Task: estimate the PBEsol result for Si: the Si(001) surface with 3 O and 1 H added, structure 0edd34.
Answer: total energy change from the initial state -7.72 eV